Calculated properties

Q: What does LAK on r²SCAN geometries give for ZnSe (F-43m) with I replacing 1.56% of the Se atoms (3.4×10²⁰ cm⁻³) (periodically repeated neutral dopants, lattice constants fixed at the undoped r2SCAN values, no SOC) (remark: the same calculation in HSE06 missed its lab check)?
A: The computed Δ(EC − EV) on doping for the host-like band edges is 0.007 eV.

Q: What does TASK on r²SCAN+rVV10 geometries give for 2H-WS2 (space group P63/mmc) with Sb replacing 2.08% of the S atoms (7.7×10²⁰ cm⁻³) (layered bulk, periodic dopants (q = 0), undoped r2SCAN+rVV10 cell, w/o SOC) (remark: the same calculation in HSE06 missed its lab check)?
A: The computed Δ(EC − EV) on doping for the host-like band edges is -0.088 eV.

Q: What does LAK on r²SCAN geometries give for Tl-substituted Si3Ge (P-4m2, 6.25% of Ge atoms replaced, dopant density 7.5×10²⁰ cm⁻³) (ordered alloy, periodic dopants in charge state q = 0, undoped lattice parameters from r2SCAN, w/o SOC) (remark: the same calculation in HSE06 missed its lab check)?
A: The computed Δ(EC − EV) on doping for the host-like band edges is -0.179 eV.

Q: What does LAK on r²SCAN geometries give for GaSb (F-43m) with B on 3.12% of the Ga sites (5.5×10²⁰ cm⁻³) (periodic array of neutral dopants, at the undoped r2SCAN+rVV10 lattice, no spin-orbit coupling) (remark: the same calculation in HSE06 missed its lab check; other states lie between the host-like edges)?
A: The computed Δ(EC − EV) on doping for the host-like band edges is -0.079 eV.

Q: What does HSE06 on r²SCAN geometries give for S-doped 4H-SiC (P6₃mc, 1.56% of Si sites substituted, 7.6×10²⁰ cm⁻³) (ordered neutral dopants, h site next to 4 C, undoped-host r2SCAN lattice, site symmetry Cs, no SOC) (remark: not checked against measurements; another form is close in energy, and other methods may prefer it; other states lie between the host-like edges)?
A: The computed Δ(EC − EV) on doping for the host-like band edges is -0.059 eV and the computed doped-supercell band gap (filled to empty bands, sampled k-points) is 1.712 eV.

Q: What does HSE06 on r²SCAN geometries give for bulk AlP (F-43m) in which Si substitutes for 6.25% of the Al (N_Si = 1.5×10²¹ cm⁻³) (periodically repeated neutral dopants, lattice constants fixed at the undoped r2SCAN values, no SOC) (remark: this method missed its lab check)?
A: The computed Δ(EC − EV) on doping for the host-like band edges is -0.074 eV.

Task: estimate the HSE06 on r²SCAN+rVV10 geometries result for 2H-MoSe2 (P63/mmc) with P on 2.08% of the Se sites (6.7×10²⁰ cm⁻³) (bulk layered crystal, periodic array of neutral dopants, at the undoped r2SCAN+rVV10 lattice, no spin-orbit coupling) (remark: this method missed its lab check).
Answer: computed Δ(EC − EV) on doping for the host-like band edges -0.162 eV

Q: What does TASK on r²SCAN+rVV10 geometries give for 2H-WSe2 (P63/mmc) with Os on 4.17% of the W sites (6.7×10²⁰ cm⁻³) (bulk layered crystal, periodic array of neutral dopants, at the undoped r2SCAN+rVV10 lattice, site symmetry mm2, no spin-orbit coupling) (remark: not checked against measurements; other states lie between the host-like edges)?
A: The computed Δ(EC − EV) on doping for the host-like band edges is 0.095 eV.

Task: estimate the LAK on r²SCAN geometries result for cubic BN (F-43m) doped with Sn on 3.12% of the B sites (2.7×10²¹ cm⁻³) (periodically repeated neutral dopants, lattice constants fixed at the undoped r2SCAN values, no SOC) (remark: the same calculation in HSE06 missed its lab check).
Answer: computed Δ(EC − EV) on doping for the host-like band edges -0.249 eV

Task: estimate the DFT (r2SCAN) result for bulk GaN (P63mc) in which aluminum occupies 6.25% of the gallium positions (impurity density 2.7×10²¹ cm⁻³) (periodically repeated neutral dopants, lattice constants fixed at the undoped r2SCAN values, no SOC) (remark: the same calculation in HSE06 missed its lab check).
Answer: computed Δ(EC − EV) on doping for the host-like band edges 0.098 eV

Q: What does TASK on r²SCAN geometries give for InAs (F-43m) with Hf replacing 3.12% of the In atoms (5.6×10²⁰ cm⁻³) (neutral dopants in a periodic supercell, lattice constants fixed at the undoped r2SCAN+rVV10 values, without SOC) (remark: the same calculation in HSE06 missed its lab check; dopant states pin the Fermi level, so the carrier count is an estimate)?
A: The computed Δ(EC − EV) on doping for the host-like band edges is 0.180 eV.

Task: estimate the TASK on r²SCAN geometries result for GaSb (F-43m) with C replacing 1.56% of the Sb atoms (2.7×10²⁰ cm⁻³) (neutral dopants in a periodic supercell, lattice constants fixed at the undoped r2SCAN+rVV10 values, without SOC) (remark: the same calculation in HSE06 missed its lab check).
Answer: computed Δ(EC − EV) on doping for the host-like band edges -0.119 eV

Q: What does TASK on r²SCAN geometries give for bulk GaSb (F-43m) in which C substitutes for 6.25% of the Sb (N_C = 1.1×10²¹ cm⁻³) (neutral dopants in a periodic supercell, lattice constants fixed at the undoped r2SCAN+rVV10 values, without SOC) (remark: the same calculation in HSE06 missed its lab check)?
A: The computed Δ(EC − EV) on doping for the host-like band edges is -0.494 eV.

Task: estimate the LAK on r²SCAN geometries result for InN:Si (P6₃mc) with [Si] = 4.5×10²⁰ cm⁻³ (1.39% of In sites) (periodically repeated neutral dopants, lattice constants fixed at the undoped r2SCAN values, no SOC) (remark: the same calculation in HSE06 missed its lab check).
Answer: computed Δ(EC − EV) on doping for the host-like band edges -0.005 eV

Q: What does HSE06 on r²SCAN geometries give for S-substituted Si3Ge (P-4m2, 2.08% of Si atoms replaced, dopant density 7.5×10²⁰ cm⁻³) (ordered (non-random) alloy, ordered array of neutral dopants, site adjacent to 2 Si and 2 Ge atoms, undoped-host r2SCAN cell, site point group C2v, SOC off) (remark: not checked against measurements; another form is close in energy, and other methods may prefer it; its carriers are neither clearly free nor bound)?
A: The computed Δ(EC − EV) on doping for the host-like band edges is 0.029 eV.

Task: estimate the HSE06 on r²SCAN geometries result for InSb (F-43m) with Sc replacing 3.12% of the In atoms (4.5×10²⁰ cm⁻³) (neutral dopants in a periodic supercell, lattice constants fixed at the undoped r2SCAN+rVV10 values, without SOC) (remark: this method missed its lab check).
Answer: computed Δ(EC − EV) on doping for the host-like band edges 0.162 eV

Q: What does HSE06 on r²SCAN geometries give for Zn2SnO4 (P4122) with 12.5% In substitution for Zn (3.1×10²¹ cm⁻³) (neutral impurity under periodic boundary conditions, site surrounded by 4 O, site-symmetry group 2, cell held at the undoped r2SCAN lattice, without spin-orbit coupling) (remark: this method missed its lab check; another form is close in energy, and other methods may prefer it)?
A: The computed Δ(EC − EV) on doping for the host-like band edges is -0.541 eV.

Task: estimate the HSE06 on r²SCAN geometries result for InSb (F-43m) with Cd replacing 3.12% of the In atoms (4.5×10²⁰ cm⁻³) (neutral dopants in a periodic supercell, lattice constants fixed at the undoped r2SCAN+rVV10 values, without SOC) (remark: this method missed its lab check).
Answer: computed Δ(EC − EV) on doping for the host-like band edges -0.008 eV

Q: What does LAK on r²SCAN geometries give for InGaZnO4 (R3m) with B on 11.1% of the In sites (1.4×10²¹ cm⁻³) (crystal with Ga and Zn in separate layers, periodic array of neutral dopants, at the undoped r2SCAN lattice, site symmetry m, no spin-orbit coupling) (remark: the same calculation in HSE06 missed its lab check; another form is close in energy, and other methods may prefer it)?
A: The computed Δ(EC − EV) on doping for the host-like band edges is -0.070 eV.

Task: estimate the LAK on r²SCAN geometries result for bulk GaN (P63mc) in which bismuth occupies 6.25% of the nitrogen positions (impurity density 2.7×10²¹ cm⁻³) (periodically repeated neutral dopants, lattice constants fixed at the undoped r2SCAN values, no SOC) (remark: the same calculation in HSE06 missed its lab check; other states lie between the host-like edges; the doped cell is a semimetal).
Answer: computed Δ(EC − EV) on doping for the host-like band edges 0.048 eV

Task: estimate the LAK on r²SCAN geometries result for Mo-doped Zn2SnO4 (P4122) with 6.25% of the Sn sites substituted (7.7×10²⁰ cm⁻³) (periodically repeated neutral dopants, lattice constants fixed at the undoped r2SCAN values, no SOC) (remark: not checked against measurements; other states lie between the host-like edges).
Answer: computed Δ(EC − EV) on doping for the host-like band edges 0.079 eV

Q: What does LAK on r²SCAN geometries give for InAs (F-43m) with B replacing 1.56% of the In atoms (2.8×10²⁰ cm⁻³) (neutral dopants in a periodic supercell, lattice constants fixed at the undoped r2SCAN+rVV10 values, without SOC) (remark: the same calculation in HSE06 missed its lab check)?
A: The computed Δ(EC − EV) on doping for the host-like band edges is -0.079 eV.

Task: estimate the DFT (r2SCAN) result for Ta-substituted anatase TiO2 (I41/amd) ([Ta] = 1.8×10²¹ cm⁻³, 6.25% of Ti sites) (periodically repeated neutral dopants, lattice constants fixed at the undoped r2SCAN values, no SOC) (remark: the same calculation in HSE06 missed its lab check).
Answer: computed Δ(EC − EV) on doping for the host-like band edges 0.140 eV

Task: estimate the TASK on r²SCAN geometries result for bulk GaP (F-43m) in which O substitutes for 6.25% of the P (N_O = 1.5×10²¹ cm⁻³) (periodically repeated neutral dopants, lattice constants fixed at the undoped r2SCAN values, no SOC) (remark: not checked against measurements).
Answer: computed Δ(EC − EV) on doping for the host-like band edges 0.249 eV

Q: What does HSE06 on r²SCAN geometries give for GaP (F-43m) with Si replacing 3.12% of the Ga atoms (7.7×10²⁰ cm⁻³) (periodically repeated neutral dopants, lattice constants fixed at the undoped r2SCAN values, no SOC) (remark: this method missed its lab check)?
A: The computed Δ(EC − EV) on doping for the host-like band edges is -0.063 eV.

Q: What does TASK on r²SCAN geometries give for ZnSe (F-43m) with As on 3.12% of the Se sites (6.9×10²⁰ cm⁻³) (periodic array of neutral dopants, at the undoped r2SCAN lattice, no spin-orbit coupling) (remark: the same calculation in HSE06 missed its lab check)?
A: The computed Δ(EC − EV) on doping for the host-like band edges is -0.138 eV.

Q: What does r²SCAN on r²SCAN+rVV10 geometries give for 2H-MoTe2 (space group P63/mmc) with I replacing 2.08% of the Te atoms (5.4×10²⁰ cm⁻³) (layered bulk, periodic dopants (q = 0), undoped r2SCAN+rVV10 cell, w/o SOC) (remark: the same calculation in HSE06 missed its lab check)?
A: The computed Δ(EC − EV) on doping for the host-like band edges is -0.027 eV.

Q: What does DFT (r2SCAN) give for Si (Fd-3m) with Zn on 3.12% of the Si sites (1.5×10²¹ cm⁻³) (periodic array of neutral dopants, at the undoped r2SCAN lattice, no spin-orbit coupling) (remark: the same calculation in HSE06 missed its lab check)?
A: The computed Δ(EC − EV) on doping for the host-like band edges is -0.277 eV.

Task: estimate the LAK on r²SCAN geometries result for SiGe (F-43m) with Zn replacing 3.12% of the Si atoms (7.3×10²⁰ cm⁻³) (ordered alloy, periodic dopants in charge state q = 0, undoped lattice parameters from r2SCAN, w/o SOC) (remark: the same calculation in HSE06 missed its lab check).
Answer: computed Δ(EC − EV) on doping for the host-like band edges -0.207 eV

Q: What does DFT (r2SCAN) give for Zn2SnO4 (P4122) with 6.25% W substitution for Zn (1.5×10²¹ cm⁻³) (neutral impurity under periodic boundary conditions, site surrounded by 6 O, site-symmetry group 2, cell held at the undoped r2SCAN lattice, without spin-orbit coupling) (remark: the same calculation in HSE06 missed its lab check)?
A: The computed Δ(EC − EV) on doping for the host-like band edges is 0.034 eV.

Task: estimate the TASK on r²SCAN geometries result for bulk GaN (P63mc) in which zirconium occupies 6.25% of the gallium positions (impurity density 2.7×10²¹ cm⁻³) (periodically repeated neutral dopants, lattice constants fixed at the undoped r2SCAN values, no SOC) (remark: the same calculation in HSE06 missed its lab check; dopant states pin the Fermi level, so the carrier count is an estimate).
Answer: computed Δ(EC − EV) on doping for the host-like band edges 0.085 eV

Q: What does TASK on r²SCAN geometries give for InN:Te (P6₃mc) with [Te] = 8.9×10²⁰ cm⁻³ (2.78% of N sites) (periodically repeated neutral dopants, lattice constants fixed at the undoped r2SCAN values, no SOC) (remark: the same calculation in HSE06 missed its lab check)?
A: The computed Δ(EC − EV) on doping for the host-like band edges is -0.047 eV.